Computed values

the reaction CH3* + O* → CH2* + OH* on Co(0001) | harmonic transition-state theory on optB88-vdW//rev-vdW-DF2 (remark: the same calculation in rev-vdW-DF2 missed its lab check on barriers) | log10 of the forward rate constant in site⁻¹ s⁻¹ at 200 °C and unit coverages: 0.1 | log10 of the forward rate constant in site⁻¹ s⁻¹ at 300 °C and unit coverages: 2.4 | log10 of the forward rate constant in site⁻¹ s⁻¹ at 400 °C and unit coverages: 4.0 | lg(k_rev/s⁻¹) at 300 °C, site-normalised, unit coverages: 5.7
the reaction cyclo[CH(O)CHCHCHCH]* → (Cp)* + O* on Rh(111) precovered with 9.9 O per nm², 1.01 nm² cell | harmonic transition-state theory on RPBE//rev-vdW-DF2 (remark: the layer rearranges into a higher form than its reference, and a lower one may exist; the search may have missed a lower arrangement of the layer) | log10 of the rate constant of the forward reaction in s⁻¹ at 200 °C: 1.0 | log10 of the rate constant of the forward reaction in s⁻¹ at 300 °C: 3.3 | log10 of the rate constant of the forward reaction in s⁻¹ at 400 °C: 4.9 | lg(k_rev/s⁻¹) at 300 °C, site-normalised, unit coverages: 2.0
COOH* dissociation to COH* + O* at the (10-11) surface of ruthenium | harmonic transition-state theory on rev-vdW-DF2 (remark: this method missed its lab check on barriers) | log10 of the rate constant of the forward reaction in s⁻¹ at 200 °C: 6.2 | log10 of the rate constant of the forward reaction in s⁻¹ at 300 °C: 7.4 | log10 of the rate constant of the forward reaction in s⁻¹ at 400 °C: 8.3 | lg(k_rev/s⁻¹) at 300 °C, site-normalised, unit coverages: -2.3
CH3C(CH)CH2* dissociation to CH3C(CH)CH* + H* at the (110) surface of molybdenum | harmonic transition-state theory on optB88-vdW//rev-vdW-DF2 (remark: the same calculation in rev-vdW-DF2 missed its lab check on barriers) | log10 of the rate constant of the forward reaction in s⁻¹ at 200 °C: 10.0 | log10 of the rate constant of the forward reaction in s⁻¹ at 300 °C: 10.6 | log10 of the rate constant of the forward reaction in s⁻¹ at 400 °C: 11.1 | lg(k_rev/s⁻¹) at 300 °C, site-normalised, unit coverages: 5.5
the reaction SiF* → F* + Si* on Ni/Si-terminated NiSi(111) | harmonic transition-state theory on rev-vdW-DF2 (remark: this method missed its lab check on barriers; the surface itself rearranges; only an estimate, as no saddle converged) | log10 of the rate constant of the forward reaction in s⁻¹ at 200 °C: 3.8 | log10 of the rate constant of the forward reaction in s⁻¹ at 300 °C: 5.4 | log10 of the rate constant of the forward reaction in s⁻¹ at 400 °C: 6.4 | lg(k_rev/s⁻¹) at 300 °C, site-normalised, unit coverages: 1.8
reaction TiCpCl2* + AlH(CH3)2Cl* → TiHCpCl2* + Al(CH3)2Cl* on Al-terminated Al3Ti(110) | harmonic transition-state theory on RPBE//rev-vdW-DF2 (remark: a much lower path may exist) | log10 of the forward rate constant in site⁻¹ s⁻¹ at 200 °C and unit coverages: 0.4 | log10 of the forward rate constant in site⁻¹ s⁻¹ at 300 °C and unit coverages: 2.6 | log10 of the forward rate constant in site⁻¹ s⁻¹ at 400 °C and unit coverages: 4.1
reaction AlH2(acac)* → AlH(acac)* + H* on Al-terminated RuAl(100), acac: acetylacetonate | harmonic transition-state theory on r2SCAN+rVV10//rev-vdW-DF2 (remark: the same calculation in rev-vdW-DF2 missed its lab check on barriers) | log10 of the rate constant of the forward reaction in s⁻¹ at 200 °C: 5.5 | log10 of the rate constant of the forward reaction in s⁻¹ at 300 °C: 6.9 | log10 of the rate constant of the forward reaction in s⁻¹ at 400 °C: 7.9 | lg(k_rev/s⁻¹) at 300 °C, site-normalised, unit coverages: 10.1 | log10 of the reactive sticking coefficient at 300 °C: 0.0
the reaction Mo((CH3)3CN)2(N(CH3)2)(NH3)* → Mo((CH3)3CN)2(N(CH3)2)(NH2)* + H* on Mo/N-terminated β-Mo2N(001) | harmonic transition-state theory on r2SCAN+rVV10//rev-vdW-DF2 (remark: the same calculation in rev-vdW-DF2 missed its lab check on barriers; the program warned about an electronic state; only an estimate, as no saddle converged) | log10 of the rate constant of the forward reaction in s⁻¹ at 200 °C: 8.0 | log10 of the rate constant of the forward reaction in s⁻¹ at 300 °C: 8.8 | log10 of the rate constant of the forward reaction in s⁻¹ at 400 °C: 9.3 | lg(k_rev/s⁻¹) at 300 °C, site-normalised, unit coverages: -5.4
CH2C* dissociation into CH2* and C* on the Al-terminated γ-TiAl(110) surface | harmonic transition-state theory on rev-vdW-DF2 (remark: this method missed its lab check on barriers) | log10 of the rate constant of the forward reaction in s⁻¹ at 200 °C: -1.3 | log10 of the rate constant of the forward reaction in s⁻¹ at 300 °C: 1.1 | log10 of the rate constant of the forward reaction in s⁻¹ at 400 °C: 2.8 | lg(k_rev/s⁻¹) at 300 °C, site-normalised, unit coverages: -1.3
dissociation of adsorbed H2O into adsorbed OH and an adsorbed H atom on Ni-terminated δ-Ni2Si(100) (axes b < a < c) | harmonic transition-state theory on r2SCAN+rVV10//rev-vdW-DF2 (remark: the same calculation in rev-vdW-DF2 missed its lab check on barriers) | log10 of the rate constant of the forward reaction in s⁻¹ at 200 °C: 1.7 | log10 of the rate constant of the forward reaction in s⁻¹ at 300 °C: 3.5 | log10 of the rate constant of the forward reaction in s⁻¹ at 400 °C: 4.7 | lg(k_rev/s⁻¹) at 300 °C, site-normalised, unit coverages: 0.9 | log10 of the reactive sticking coefficient at 300 °C: -4.7
CH3CN* dissociation to CH2CN* + H* at the (111) surface of copper | harmonic transition-state theory on RPBE//rev-vdW-DF2 | log10 of the rate constant of the forward reaction in s⁻¹ at 200 °C: -2.1 | log10 of the rate constant of the forward reaction in s⁻¹ at 300 °C: 0.4 | log10 of the rate constant of the forward reaction in s⁻¹ at 400 °C: 2.2 | lg(k_rev/s⁻¹) at 300 °C, site-normalised, unit coverages: 8.2 | log10 of the reactive sticking coefficient at 300 °C: -15.7
loss of one H atom from adsorbed CH4 to the Ir(111) surface, leaving CH3* and H*, at a CH precoverage of 7.8 per nm², supercell area of 1.03 nm² | harmonic transition-state theory on optB88-vdW//rev-vdW-DF2 (remark: the same calculation in rev-vdW-DF2 missed its lab check on clean surfaces' barriers) | log10 of the rate constant of the forward reaction in s⁻¹ at 200 °C: -1.8 | log10 of the rate constant of the forward reaction in s⁻¹ at 300 °C: 0.2 | log10 of the rate constant of the forward reaction in s⁻¹ at 400 °C: 1.7 | lg(k_rev/s⁻¹) at 300 °C, site-normalised, unit coverages: 6.1 | log10(s_r) at 300 °C, with s_r the reactive sticking coefficient without blocking by the layer: -10.6
the reaction WO3* → WO2* + O* on W(110) | harmonic transition-state theory on optB88-vdW//rev-vdW-DF2 (remark: the same calculation in rev-vdW-DF2 missed its lab check on barriers) | log10 of the rate constant of the forward reaction in s⁻¹ at 200 °C: 6.6 | log10 of the rate constant of the forward reaction in s⁻¹ at 300 °C: 7.6 | log10 of the rate constant of the forward reaction in s⁻¹ at 400 °C: 8.3 | lg(k_rev/s⁻¹) at 300 °C, site-normalised, unit coverages: -0.8 | log10 of the reactive sticking coefficient at 300 °C: 0.0
decomposition of adsorbed CH4 to adsorbed CH3 and adsorbed H on silicon-terminated TiSi(210) (indexed with b < c < a) | harmonic transition-state theory on optB88-vdW//rev-vdW-DF2 (remark: the same calculation in rev-vdW-DF2 missed its lab check on barriers) | log10 of the rate constant of the forward reaction in s⁻¹ at 200 °C: 1.0 | log10 of the rate constant of the forward reaction in s⁻¹ at 300 °C: 2.9 | log10 of the rate constant of the forward reaction in s⁻¹ at 400 °C: 4.3 | lg(k_rev/s⁻¹) at 300 °C, site-normalised, unit coverages: 8.0 | log10 of the reactive sticking coefficient at 300 °C: -9.1
Si2Cl6* → SiCl2SiCl3* + Cl* on the Si-terminated (10-11) surface of hexagonal MoSi2 | harmonic transition-state theory on RPBE//rev-vdW-DF2 (remark: the reactant is unbound in this method, so this means little) | log10 of the rate constant of the forward reaction in s⁻¹ at 200 °C: -0.1 | log10 of the rate constant of the forward reaction in s⁻¹ at 300 °C: 2.0 | log10 of the rate constant of the forward reaction in s⁻¹ at 400 °C: 3.5
Langmuir–Hinshelwood reaction PtCl2(CO)2* + SiI3* → PtCl(CO)2* + SiClI3* on the Si termination of PtSi(011) (axis convention b < a < c) | harmonic transition-state theory on optB88-vdW//rev-vdW-DF2 (remark: the same calculation in rev-vdW-DF2 missed its lab check on barriers; a pose with a barely broken bond is lower; the path may rise further; only an estimate, as no saddle converged) | log10 of the forward rate constant in site⁻¹ s⁻¹ at 200 °C and unit coverages: 9.9 | log10 of the forward rate constant in site⁻¹ s⁻¹ at 300 °C and unit coverages: 10.5 | log10 of the forward rate constant in site⁻¹ s⁻¹ at 400 °C and unit coverages: 10.9
reaction Co(tmeda)(C2H5)Cl* + H* → Co(tmeda)Cl* + C2H6* on Al/Co-terminated CoAl(110), tmeda: tetramethylethylenediamine | harmonic transition-state theory on optB88-vdW//rev-vdW-DF2 (remark: the same calculation in rev-vdW-DF2 missed its lab check on barriers; the program warned about an electronic state) | log10 of the forward rate constant in site⁻¹ s⁻¹ at 200 °C and unit coverages: 1.6 | log10 of the forward rate constant in site⁻¹ s⁻¹ at 300 °C and unit coverages: 3.7 | log10 of the forward rate constant in site⁻¹ s⁻¹ at 400 °C and unit coverages: 5.1 | lg(k_rev/s⁻¹) at 300 °C, site-normalised, unit coverages: -5.9
SiClN(CH3)2(a) → SiN(CH3)2(a) + Cl(a) on the Si-terminated (111) face of CoSi2 | harmonic transition-state theory on rev-vdW-DF2 (remark: this method missed its lab check on barriers; no saddle was found on the path) | log10 of the rate constant of the forward reaction in s⁻¹ at 200 °C: 7.5 | log10 of the rate constant of the forward reaction in s⁻¹ at 300 °C: 8.9 | log10 of the rate constant of the forward reaction in s⁻¹ at 400 °C: 9.9 | lg(k_rev/s⁻¹) at 300 °C, site-normalised, unit coverages: 10.4
CH2NH* dissociation to CH2N* + H* at the (111) surface of nickel | harmonic transition-state theory on rev-vdW-DF2 (remark: this method missed its lab check on barriers) | log10 of the rate constant of the forward reaction in s⁻¹ at 200 °C: 7.0 | log10 of the rate constant of the forward reaction in s⁻¹ at 300 °C: 8.1 | log10 of the rate constant of the forward reaction in s⁻¹ at 400 °C: 8.9 | lg(k_rev/s⁻¹) at 300 °C, site-normalised, unit coverages: 2.8 | log10 of the reactive sticking coefficient at 300 °C: 0.0
reaction Hf(N(CH3)2)* → Hf(CH3NCH2)* + H* on Hf/N-terminated HfN(100) | harmonic transition-state theory on r2SCAN+rVV10//rev-vdW-DF2 (remark: the same calculation in rev-vdW-DF2 missed its lab check on barriers; the program warned about an electronic state; the barrier may be too low, as DFT didn't follow the whole path) | log10 of the rate constant of the forward reaction in s⁻¹ at 200 °C: 7.9 | log10 of the rate constant of the forward reaction in s⁻¹ at 300 °C: 8.8 | log10 of the rate constant of the forward reaction in s⁻¹ at 400 °C: 9.4 | lg(k_rev/s⁻¹) at 300 °C, site-normalised, unit coverages: 5.0
the reaction Al(N(CH3)2)3* + ScBr3* → Al(N(CH3)2)3Br* + ScBr2* on Al/Sc-terminated Al3Sc(111) | harmonic transition-state theory on optB88-vdW//rev-vdW-DF2 (remark: the same calculation in rev-vdW-DF2 missed its lab check on barriers) | log10 of the forward rate constant in site⁻¹ s⁻¹ at 200 °C and unit coverages: -0.7 | log10 of the forward rate constant in site⁻¹ s⁻¹ at 300 °C and unit coverages: 1.5 | log10 of the forward rate constant in site⁻¹ s⁻¹ at 400 °C and unit coverages: 3.1 | lg(k_rev/s⁻¹) at 300 °C, site-normalised, unit coverages: 11.2
elementary step CCCC* → 2C2* on CoSi(100) (Co/Si-terminated) | harmonic transition-state theory on r2SCAN+rVV10//rev-vdW-DF2 (remark: the same calculation in rev-vdW-DF2 missed its lab check on barriers; the slab's lower magnetic state isn't used) | log10 of the rate constant of the forward reaction in s⁻¹ at 200 °C: 4.4 | log10 of the rate constant of the forward reaction in s⁻¹ at 300 °C: 5.8 | log10 of the rate constant of the forward reaction in s⁻¹ at 400 °C: 6.7 | lg(k_rev/s⁻¹) at 300 °C, site-normalised, unit coverages: 1.5
reaction AlH2(Me-amd)* → AlH(Me-amd)* + H* on Al-terminated θ-CuAl2(001), Me-amd: N,N'-dimethylacetamidinate | harmonic transition-state theory on optB88-vdW//rev-vdW-DF2 (remark: the same calculation in rev-vdW-DF2 missed its lab check on barriers) | log10 of the rate constant of the forward reaction in s⁻¹ at 200 °C: 6.9 | log10 of the rate constant of the forward reaction in s⁻¹ at 300 °C: 8.1 | log10 of the rate constant of the forward reaction in s⁻¹ at 400 °C: 9.0 | lg(k_rev/s⁻¹) at 300 °C, site-normalised, unit coverages: 9.2 | log10 of the reactive sticking coefficient at 300 °C: 0.0
the reaction Ta(NH2)F5* → Ta(NH2)F4* + F* on N-terminated ε-TaN(10-11) | harmonic transition-state theory on RPBE//rev-vdW-DF2 (remark: a bond is so stretched that an adsorbate may be little more than its pieces; the path may not begin at the reactant's pose; the saddle is mainly another motion than the bond's breaking) | log10 of the rate constant of the forward reaction in s⁻¹ at 200 °C: 13.0 | log10 of the rate constant of the forward reaction in s⁻¹ at 300 °C: 13.1 | log10 of the rate constant of the forward reaction in s⁻¹ at 400 °C: 13.1
AlHI2* → AlHI* + I* on Al/Rh-terminated RhAl(110) | harmonic transition-state theory on optB88-vdW//rev-vdW-DF2 (remark: the same calculation in rev-vdW-DF2 missed its lab check on barriers; a bond is so stretched that an adsorbate may be little more than its pieces) | log10 of the rate constant of the forward reaction in s⁻¹ at 200 °C: 11.4 | log10 of the rate constant of the forward reaction in s⁻¹ at 300 °C: 11.5 | log10 of the rate constant of the forward reaction in s⁻¹ at 400 °C: 11.6 | lg(k_rev/s⁻¹) at 300 °C, site-normalised, unit coverages: 7.8
CH3CNCH3* → CH3CNCH2* + H* on Al/Ir-terminated IrAl(110) | harmonic transition-state theory on optB88-vdW//rev-vdW-DF2 (remark: the same calculation in rev-vdW-DF2 missed its lab check on barriers; a stray imaginary mode, so a lower structure may lie near) | log10 of the rate constant of the forward reaction in s⁻¹ at 200 °C: 2.3 | log10 of the rate constant of the forward reaction in s⁻¹ at 300 °C: 4.1 | log10 of the rate constant of the forward reaction in s⁻¹ at 400 °C: 5.5 | lg(k_rev/s⁻¹) at 300 °C, site-normalised, unit coverages: 7.2
surface decomposition of SiHBr* to SiBr* + H* on the Si termination of TiSi2(111) in the C54 phase | harmonic transition-state theory on rev-vdW-DF2 (remark: this method missed its lab check on barriers) | log10 of the rate constant of the forward reaction in s⁻¹ at 200 °C: 8.3 | log10 of the rate constant of the forward reaction in s⁻¹ at 300 °C: 9.1 | log10 of the rate constant of the forward reaction in s⁻¹ at 400 °C: 9.7 | lg(k_rev/s⁻¹) at 300 °C, site-normalised, unit coverages: 9.4
the reaction Ti(HBr)(NH2)* → Ti(NH2)* + HBr* on N/Ti-terminated TiN(100) | harmonic transition-state theory on rev-vdW-DF2 (remark: this method missed its lab check on barriers; freeing the products takes more than this barrier; a reactant or product has no intact minimum) | log10 of the rate constant of the forward reaction in s⁻¹ at 200 °C: 6.8 | log10 of the rate constant of the forward reaction in s⁻¹ at 300 °C: 7.8 | log10 of the rate constant of the forward reaction in s⁻¹ at 400 °C: 8.5
dissociation of adsorbed Al(N(CH3)2)(Me-amd) into Al(N(CH3)2)* and Me-amd* on Al/Ni-terminated NiAl(110), Me-amd: N,N'-dimethylacetamidinate | harmonic transition-state theory on r2SCAN+rVV10//rev-vdW-DF2 (remark: the same calculation in rev-vdW-DF2 missed its lab check on barriers; the saddle has no imaginary mode on a rigid slab; DFT didn't follow the whole path) | log10 of the rate constant of the forward reaction in s⁻¹ at 200 °C: 1.1 | log10 of the rate constant of the forward reaction in s⁻¹ at 300 °C: 2.9 | log10 of the rate constant of the forward reaction in s⁻¹ at 400 °C: 4.2 | lg(k_rev/s⁻¹) at 300 °C, site-normalised, unit coverages: 11.0
CH3N(a) → CH2N(a) + H(a) on the Si-terminated (110) face of Mo3Si | harmonic transition-state theory on RPBE//rev-vdW-DF2 | log10 of the rate constant of the forward reaction in s⁻¹ at 200 °C: 3.2 | log10 of the rate constant of the forward reaction in s⁻¹ at 300 °C: 4.9 | log10 of the rate constant of the forward reaction in s⁻¹ at 400 °C: 6.0 | lg(k_rev/s⁻¹) at 300 °C, site-normalised, unit coverages: 10.5
the reaction cyclo[CCHCHCHCH]* → CHCHCHCHC* on Ru/Si-terminated CsCl-type RuSi(110) | harmonic transition-state theory on rev-vdW-DF2 (remark: this method missed its lab check on barriers) | log10 of the rate constant of the forward reaction in s⁻¹ at 200 °C: -0.3 | log10 of the rate constant of the forward reaction in s⁻¹ at 300 °C: 2.0 | log10 of the rate constant of the forward reaction in s⁻¹ at 400 °C: 3.7